With LDA+U, we obtain for LiTmS₂ [R3̄m] (remark: doubtful: the run may have ended in a false, metastable or unconverged electronic or spin state) a density of states N(E) averaged over approximately E_F ± 0.2 eV of 1.212 states/eV per atom, a spin polarization ratio near the Fermi energy of -72.99 % and a highest spin moment of any atom of 1.557 μB.
With HSE06 hybrid DFT, we obtain for TiNi₂Si₆ [P3̄m1] (-2% isotropic strain within the (0001) plane) a density of states N(E) averaged over approximately E_F ± 0.2 eV of 0.246 states/eV per atom.
Calculations on YZr2Ge4 [Immm] with HSE06 hybrid DFT yield a density of states N(E) averaged over approximately E_F ± 0.2 eV of 0.311 states/eV per atom.
Calculations on IrCu₅ [R32] (-0.75% isotropic strain within the (101̄0) plane) with DFT (PBEsol) yield a density of states N(E) averaged over approximately E_F ± 0.2 eV of 0.477 states/eV per atom, a strain-induced change in total energy of 1.124 meV atom⁻¹ and a mean in-plane stress σ_∥ (positive = tensile) of -2.047 GPa.
With r2SCAN meta-GGA, we obtain for Ga₃BiTe₂ [I4/mmm] a density of states N(E) averaged over approximately E_F ± 0.2 eV of 0.344 states/eV per atom.
Calculations on Hf₂IrRhFe₂Ga₂ [P4̄m2] with DFT (PBEsol) yield a density of states N(E) averaged over approximately E_F ± 0.2 eV of 0.154 states/eV per atom.
Calculations on Fe3Ni [P2/m] (-1% uniaxial strain along [100]) with MS1 yield a density of states N(E) averaged over approximately E_F ± 0.2 eV of 0.655 states/eV per atom, a mean carrier speed at the Fermi energy of 3.808 10⁵ m/s, a spin polarization ratio near the Fermi energy of -47.34 % and a highest spin moment of any atom of 2.614 μB.
Calculations on ZrSnSe₂Te₂ [P2/m] (constrained to the TiSnSe₂Te₂ lattice) with MGGAC yield a density of states N(E) averaged over approximately E_F ± 0.2 eV of 0.316 states/eV per atom.
Calculations on Ti4PtGa [I422] with DFT-LDA yield a density of states N(E) averaged over approximately E_F ± 0.2 eV of 1.366 states/eV per atom.
Calculations on Ba₂Cu₂PSbF₂ [P4mm] (constrained to the Ba₂Cu₂AsSbF₂ lattice) with vdW-DF-cx yield a density of states N(E) averaged over approximately E_F ± 0.2 eV of 0.352 states/eV per atom.
With MS-B86bl, we obtain for TiCo2PtAl2 [Amm2] a density of states N(E) averaged over approximately E_F ± 0.2 eV of 0.340 states/eV per atom, a spin polarization ratio near the Fermi energy of 74.26 % and a highest spin moment of any atom of 1.150 μB.
Calculations on Co2Ni3Pd3 [P2/m] (+1% uniaxial strain along [010]) with r2SCAN meta-GGA yield a density of states N(E) averaged over approximately E_F ± 0.2 eV of 0.980 states/eV per atom, a spin polarization ratio near the Fermi energy of -73.05 % and a highest spin moment of any atom of 2.044 μB.
With TM, we obtain for CrTiF₅ [Immm] (remark: doubtful: the run may have ended in a false, metastable or unconverged electronic or spin state) a density of states N(E) averaged over approximately E_F ± 0.2 eV of 0.846 states/eV per atom, a spin polarization ratio near the Fermi energy of 21.92 % and a highest spin moment of any atom of 3.797 μB.
Calculations on Ce₂CuRuSi₂ [P4̄m2] (+1.5% isotropic strain within the (001) plane) with PBEsol+SOC yield a density of states N(E) averaged over approximately E_F ± 0.2 eV of 2.292 states/eV per atom, a highest spin moment of any atom of 0.471 μB and a largest orbital moment magnitude on any atom of 0.285 μB.
Calculations on Ir₈Ni [I4/mmm] (uniaxial [100] strain of +0.75%) with HSE06 hybrid DFT yield a density of states N(E) averaged over approximately E_F ± 0.2 eV of 0.853 states/eV per atom, a strain-induced change in total energy of 1.274 meV atom⁻¹ and a σ_uniaxial (tensile > 0) of 3.957 GPa.
With optPBE-vdW, we obtain for VTe₂ (vanadium(IV) telluride) [R3m] (at 1.5 GPa) a density of states N(E) averaged over approximately E_F ± 0.2 eV of 0.428 states/eV per atom, a mean carrier speed at the Fermi energy of 2.236 10⁵ m/s, a spin polarization ratio near the Fermi energy of -55.17 % and a highest spin moment of any atom of 0.924 μB.